Computed values

The etch step (*CH2)2(*O)SiF + HF(g) + NH3(g) → (*CH2)2SiF2 + *OH + NH3(g) (HF breaking the Si-O back bond, with NH3 as the proton's relay; CH2 in place of two of the site's O neighbours) on (101)-oriented α-cristobalite SiO$_2$ with 4.9 single surface silanol groups per square nanometer (simulation cell of 1.63 nm²) was studied in transition-state theory on HSE06-D3(BJ)//r2SCAN+rVV10 with a ωB97M-V cluster correction (remark: r2SCAN+rVV10 missed its lab check on barriers), where its decadic logarithm of the barrier-crossing rate constant in s⁻¹ from the adsorbed state at 25 °C equals -17.6, its decadic logarithm of the barrier-crossing rate constant in s⁻¹ from the adsorbed state at 250 °C equals -5.5 and its decadic logarithm of the barrier-crossing rate constant in s⁻¹ from the adsorbed state at 600 °C equals 0.8.

An O atom (neighbours Ga at 1.85 Å (which has 4 O), Ga at 1.92 Å (4 O), In at 2.11 Å (5 O); 2.26 Å from the defect) at an O vacancy (charge +2; the missing O was bonded to 1 In and 2 Ga; nearest metals Ga at 2.0 Å, Ga at 2.3 Å, In at 2.5 Å, Ga at 2.9 Å and Ga at 3.1 Å) in amorphous In-Ga oxide (In:Ga = 1:2) was studied in LAK ΔSCF on r2SCAN geometries (remark: not checked against measurements; a learned potential made the glass; without the cell's charged background, about 0.2 eV higher per unit of positive charge), where its O 1s binding energy relative to the average for oxygen in the defect-free film equals 0.46 eV.

Within PBEsol ΔSCF on r2SCAN+rVV10 geometries, a C atom (in C11H10Co2O5; bonded to O and Co; one of 5 alike) of the adsorbed product of the step CCTBA → CO* + C11H10Co2O5* (CCTBA dissociates at its Co-C bond) on bare Al(111) (coverage 0.91 per nm²) (remark: its lab check passed, but had no case like this; the product may have lower forms) is found to have a C 1s binding energy (referenced to the Fermi level, calibrated to one measured line) of 286.60 eV.

the gas-phase dissociation GeCl2(OiPr) → GeCl2 + OiPr was studied in CCSD(T)//ωB97X-D3(BJ) (remark: not checked against measurements), where its bond strength (BDE, 0 K) equals 1.88 eV.

Si–N bond cleavage by aqueous HF$_2$⁻ in the silicon nitride cluster model Si(NHSiH$_3$)F$_2$-NHSiH$_3$ (3 added explicit waters, c(etchant) = 1 mol/L, along the associative path) was studied in r2SCAN-D4/SMD//B3LYP-D4 (remark: this method missed its lab check), where its G(INT3, adduct) − G(separated reactants) at 25 °C equals -5.5 kJ/mol.

Within LC-ωPBE-D3(BJ)/SMD//B3LYP-D4, the SiF$_2$-Si bond along an edge of a ten-atom silicon cage with H caps, as on Si(100), under aqueous H$_2$O$_2$/HCl oxidation (extra explicit H2O: 3, etchant: 1 M and preassociated, oxidation: multistep) (remark: this method missed its lab check) is found to have a ΔG‡ at 25 °C (maximum rise in G from the reactants or any prior minimum) of 85.9 kJ/mol and a lg(k/s⁻¹) per bond from Eyring theory at 25 °C and c(preassociated etchant) = 1 mol/L of -2.3.

Within DD-RSH-CAM, the C interstitial in galena (lead(II) sulfide) (Fm$\bar{3}$m) (remark: a lower state may be missing; spin-orbit coupling matters here, and is left out; a charge may not be stable; this method missed its lab check) is found to have an ε(4+/3+) − E$_v$ of 0.15 eV, an E$_c$ − ε(4+/3+) of 0.44 eV, an ε(3+/0) − E$_v$ of 0.20 eV, an E$_c$ − ε(3+/0) of 0.39 eV, an acceptor ionization energy (0/−) of 0.53 eV and an E$_c$ − ε(0/−) of 0.06 eV.

The etch step (*Si)2(*SiH)Si• + HF(g) → (*Si)2(*SiH)SiF + H(g) (the dangling bond taking F from HF) on (100) silicon with a 2×1 dimer reconstruction and every dimer atom singly H-terminated (simulation cell of 1.18 nm²) was studied in rev-vdW-DF2//r2SCAN+rVV10 (remark: not checked against measurements), where its ΣE(isolated products) − ΣE(isolated reactants) equals 0.30 eV.

Within transition-state theory with Eckart tunneling on PBE0-D3(BJ)//ωB97X-D3(BJ), the gas-phase formation of Al(CH$_3$)Cl$_2$ and Sn(CH$_3$)Cl$_3$ from Al(CH$_3$)$_2$Cl and SnCl$_4$ via ligand exchange (remark: not checked against measurements; overstated, as the saddle lies below the reactants) is found to have a log10 of the bimolecular rate constant in cm³/(molecule·s) at 100 °C (high-pressure limit) of -14.6, a log10 of the bimolecular rate constant in cm³/(molecule·s) at 200 °C (high-pressure limit) of -14.7, a log10 of the bimolecular rate constant in cm³/(molecule·s) at 300 °C (high-pressure limit) of -14.8 and a log10 of the bimolecular rate constant in cm³/(molecule·s) at 400 °C (high-pressure limit) of -14.8.

Ni at the Si position in disilicon dinitride oxide (Cmc2$_1$) (charge -1, spin 3/2, about C1 symmetry, nucleus: Ni with 1 O at 1.78 Å and 3 N at 1.87 to 1.88 Å, part of the defect and with the most spin) was studied in r2SCAN on HSE06 geometries (remark: transition-metal guests' couplings missed their lab check; much of the isotropic part may be the PAW potential's error; the orbital term is left out, and may be large), where its ⁶¹Ni isotropic hyperfine coupling constant a$_{iso}$ equals 52.7 MHz.

An O atom (bonded to 1 In, 1 Ga and 1 Zn; 3.22 Å from the defect) at an O vacancy with one H 2.2 Å away (charge -1; as H on metal; the missing O was bonded to 1 Ga and 2 Zn; the metals nearest to the vacant site are Zn at 1.6 Å, Ga at 1.7 Å, Zn at 1.7 Å, Zn at 2.7 Å and Zn at 3.3 Å) in amorphous InGaZnO4 was studied in LAK on r2SCAN geometries (remark: such values missed their lab check; a learned potential made the glass; it may ionize in a larger cell; metals trap two of the electrons, and in HSE06 such forms are almost never as stable as charge +1), where its ¹⁷O quadrupolar coupling constant C_Q equals 4.03 MHz.

Within PBEsol on HSE06 geometries, a Si dangling bond (backed by three Si, a centre of the Pb family) with B in place of the Si (charge 0; 1.2 Å into the Si from the interface; nearest its centre are B at 0.0 Å, Si at 2.0 Å and Si at 2.0 Å) in a stack of SiO$_2$-covered Si(001) (model #3) (remark: atoms' shifts narrowly missed their lab check; one small model of the interface) is found to have an initial-state ΔBE(Si 2p) due to the defect (single atom, lower ΔBE of 2 site types 2.0 Å from defect center) of -0.08 eV, an initial-state ΔBE(Si 2p) due to the defect (avg. of 2 atoms, higher ΔBE of 2 site types 2.0 Å from defect center) of 0.00 eV, a change in initial-state O 1s binding energy caused by the defect at one atom 3.0 Å from its centre of -0.06 eV, a change in initial-state O 1s binding energy caused by the defect at one atom 3.3 Å from its centre of -0.02 eV, a defect-induced initial-state Si 2p binding-energy shift averaged over 3 atoms 3.4 Å from the defect center of 0.03 eV and a defect-induced initial-state Si 2p binding-energy shift averaged over 2 atoms 3.7 Å from the defect center of 0.00 eV.

The recoil ejection of S from the surface of initially bare Cu(110), then modified (added S: 11.2 per nm²) (kick along the outward normal to the S atom, which has 4 S-Cu bonds to the surface and is outermost, 0.72 nm² cell at 0 K, one trajectory after a recoil of 6.542 eV) was studied in r2SCAN molecular dynamics, where its atomic-sphere magnetic moment of the S at t = 104.25 fs equals 1.06 μB.

the reaction 1/2 [CoCl2]2(g) + 22/3 SiH2Cl2(g) → CoSi2(s) + 2/3 SiCl4(g) + 14/3 SiHCl3(g) + 5 H2(g) was studied in RPBE//rev-vdW-DF2 (remark: this method missed its lab check, putting depositions too far uphill), where its ZPE-uncorrected reaction energy (electronic energies only) equals -3.04 eV, its reaction Gibbs energy at 200 °C with all gaseous species at partial pressures of 1 bar equals -3.83 eV, its reaction Gibbs energy at 300 °C with all gaseous species at partial pressures of 1 bar equals -3.95 eV and its reaction Gibbs energy at 400 °C with all gaseous species at partial pressures of 1 bar equals -4.09 eV.

An ordered alloy with Co on 1 of 8 Ti sites in TiN (Fm-3m) (neutral Ti7CoN8 cell of symmetry Fm-3m, in tension along [100], other stresses relaxed) was studied in DFT-r2SCAN, where its true stress at 1% elongation equals 4.69 GPa, its true stress at 2.5% elongation equals 10.9 GPa, its true stress at 5% elongation equals 19.0 GPa, its true stress at 7.5% elongation equals 25.0 GPa, its true stress at 10% elongation equals 29.1 GPa and its true stress at 12.5% elongation equals 31.5 GPa.

Co at the Zn position in zinc(II) oxide (total magnetic moment 4 μB for q = +1 and 3 μB for q = 0) was studied in HISS (remark: such values missed their lab check), where its FWHM at 0 K of the luminescence from electron capture by a centre of charge +1 equals 0.60 eV.